Calculated properties

When the (100) surface of MgPd5As (P4/mmm) (ending in half a plane of MgPd2 over Pd3As) is calculated with DFT-r2SCAN, the vertical relaxation of surface magnesium (negative towards the centre of the slab) is -0.23 Å and the vertical relaxation of surface palladium (negative towards the centre of the slab) is -0.09 Å.
When the (100) facet of cubic ordered In₀.₇₅Ga₀.₂₅P (P-43m, No. 215) (terminated by a half layer of In, with 2 P beneath, from the bulk band edges) is calculated with DFT-HSE06, the EA is 3.45 eV.
When a zinc monovacancy in black ZnP₂ (site 4e, (x, y, z) = (0.08, 0.25, 0.39), μ limit with the lowest defect E_form) is calculated with r2SCAN with HSE06 band edges (remark: further charges may be stable), the formation energy E_f of the defect with charge 0 for a Fermi level at the top of the valence band is 1.95 eV, the formation energy E_f of the defect with charge -1 for a Fermi level at the top of the valence band is 2.21 eV and the formation energy E_f of the defect with charge -2 for a Fermi level at the top of the valence band is 3.01 eV.
We ran r2SCAN+rVV10 with HSE06 band edges on a chromium substitutional on zinc in cubic Zn₃BeTe₄ (P-43m, No. 215) and found that its number of unpaired electrons (q = +1) is 3, its number of unpaired electrons (q = 0) is 4 and its number of unpaired electrons (q = -1) is 5.
When a tellurium substitutional on antimony in orthorhombic Ca₅Al₂Sb₆ (Pbam, No. 55) (4h site at (0.16, 0.09, 0.5)) is calculated with DD-RSH-CAM (remark: further charges may be stable), the trap level Et − Ev (+/0) is 0.60 eV and the trap depth Ec − Et (+/0) is 0.02 eV.
When an arsenic-on-indium antisite in tetragonal InAsS₄ (I-4, No. 82) (under the most favorable growth conditions for the defect) is calculated with r2SCAN+rVV10 with HSE06 band edges, the formation energy E_f of the defect with charge +2 for a Fermi level at the top of the valence band is -0.89 eV, the formation energy E_f of the defect with charge +1 for a Fermi level at the top of the valence band is -0.10 eV, the formation energy E_f of the defect with charge 0 for a Fermi level at the top of the valence band is 0.75 eV, the formation energy E_f of the defect with charge -1 for a Fermi level at the top of the valence band is 3.14 eV and the formation energy E_f of the defect with charge -2 for a Fermi level at the top of the valence band is 5.65 eV.
When an aluminum substitutional on silicon in wurtzite-stannite Cu₂ZnSiSe₄ (under the most favorable growth conditions for the defect) is calculated with r2SCAN with HSE06 band edges, the formation energy E_f of the defect with charge 0 for a Fermi level at the top of the valence band is 0.80 eV and the formation energy E_f of the defect with charge -1 for a Fermi level at the top of the valence band is 0.87 eV.
When the (101) facet of tetragonal Ba₂OTe (P4/nmm, No. 129) (Te-terminated, with Ba beneath, from the bulk band edges) is calculated with DFT-HSE06, the ionization energy is 5.61 eV.